Simulation summary

r²SCAN gives Ta3Pd (Pm-3n) a Poisson's ratio νH in the Hill approximation of 0.308, a polycrystalline longitudinal sound velocity of 4.714 km s⁻¹, a transverse sound velocity vt of the polycrystalline aggregate of 2.482 km s⁻¹ and an elastic Debye temperature θD of 319.9 K.

HLE17 predicts that ZrSnO4 (P-421m) has a calculated E_gap of 3.31 eV.

SevenNet-0 (machine-learned potential) gives a sheet of B2NSb (remark: doubtful: it relaxed to a cell whose proportions differ from the given one's by over 8%) a frequency of the lowest Γ-point optical mode (negative values denote imaginary frequencies) of -607.2 1/cm.

DFT-LDA predicts that Ru2FeAl (Fm-3m) (remark: not the ground state) has a formation energy of -0.25 eV per atom.